{"formula": "amorphous Zr2Al2O7", "case": "reaction Zr-O + NH3 → Zr-NH2 + H-O of one molecule with one Zr-O bond, at one 2.17 Å bond picked as typical, with the attacked Zr bonded to 8 O, and the leaving O to 1 Al and 2 Zr at angles of 97° and 112° to the bond", "xc": "transition-state theory on r2SCAN+rVV10", "remark": "not checked against measurements; a learned potential made the glass; other bonds change too; the search is unsure in glasses with a metal; includes the molecule's move from another atom, where it may react more easily; the attacked bond doesn't fully break; no tunnelling or back reaction", "base-10 logarithm of the unimolecular rate constant in s⁻¹ for reaction of the pre-reactive complex at 400 °C": -5.0, "base-10 logarithm of the unimolecular rate constant in s⁻¹ for reaction of the pre-reactive complex at 900 °C": 2.8}
{"formula": "Co(CH2CHCH2)(CO)3 adsorbed on Si-terminated CoSi2(111) precovered with 5.4 CH3 per nm²", "case": "1.49 nm² cell", "xc": "r2SCAN+rVV10//rev-vdW-DF2", "remark": "the same calculation in rev-vdW-DF2 missed its lab check on clean surfaces; the surface itself rearranges", "E_ad (negative = bound) [eV]": -1.83}